{"compound": "H-covered Ru(0001) (θ = 1 ML, fcc sites)", "system": "surface Ru atom (bonded to 2 H and 9 Ru, and to N of the adsorbate; 0.1 Å above the adsorbate-free surface's top heavy atom; one of 3 alike) beside adsorbed atomic N, areal coverage of 0.99 per square nanometer", "method": "r²SCAN ΔSCF on r²SCAN+rVV10 geometries", "remark": "at best metastable, as a reacted form is lower; a bond of the surface opens", "core-level Ru 3d5/2 binding energy (from the Fermi level, calibrated to one measured line) [eV]": 279.93, "core-level Ru 3d5/2 binding-energy shift (relative to the substrate's own line) [eV]": -0.07, "initial-state part of the Ru 3d5/2 shift (relative to the substrate's own line) [eV]": -0.02, "final-state (screening) part of the Ru 3d5/2 shift (relative to the substrate's own line) [eV]": -0.05}